Calculated properties

formula & symmetry & system & theory & remark & result \\
\hline
Ga1 In1 O4 Zn1 & R3m & iron substituting for zinc, ordered model, charge +2, 4 unpaired electrons, no free-carrier scattering, averaged over directions & r2SCAN + T-matrix and Boltzmann transport & this method missed its lab check on dopants that give free carriers; the defect's scattering is probably a little low; leaves out scattering by the defect's spin or reorientation; the real, disordered material conducts heat much less well & defect concentration for a 10% reduction in lattice thermal conductivity at 300 K 5.3e+19 cm⁻³ \\
reaction Ni(tmeda)Cl2(g) + 2 SiH3N(CH3)2(g) → NiSi(s) + tmeda(g) + 2 CH3NCH2(g) + SiCl2(g) + 4 H2(g) & - & tmeda: tetramethylethylenediamine & r2SCAN+rVV10//rev-vdW-DF2 & this method missed its lab check, putting depositions too far uphill & E_elec(products) − E_elec(reactants) 3.62 eV; ΔrG at 200 °C, pi = 1 bar for every gas -0.26 eV; ΔrG at 300 °C, pi = 1 bar for every gas -0.94 eV; ΔrG at 400 °C, pi = 1 bar for every gas -1.63 eV \\
α-cristobalite SiO2(101) terminated by 4.9 non-geminal single silanol groups per nm² & - & reaction O-SiMe3* + GaMe3 → O-GaMe2* + SiMe4 (inhibitor's displacement; following O-H* + SiMe3(NMe2) → O-SiMe3* + HNMe2; the grafted Si is bonded to one O of the surface), 1.63 nm² cell & HSE06-D3(BJ)//r2SCAN+rVV10 & not checked against measurements & activation energy with respect to the adsorbed reactant 2.71 eV; TS energy vs. separated reactants 1.82 eV; reverse reaction barrier relative to the adsorbed product state 2.25 eV; energetic span of the reaction path, desorption included (largest rise from any state to a later one) 2.71 eV \\
Ag at the Σ17 (530)[001] symmetric tilt boundary in bcc Mo & - & one solute atom per 0.87 nm² & DFT-r2SCAN & not checked against measurements & free-surface segregation energy, ΔE_seg^FS, relative to substitutional solute in bulk Mo, for the lowest-energy site on either fracture surface (negative = segregation favored) -2.61 eV \\